Within HSE06@PBE, GaAlPAs in R3m (-1% biaxial strain in the (11-20) plane) is found to have a calculated E_gap of 1.82 eV.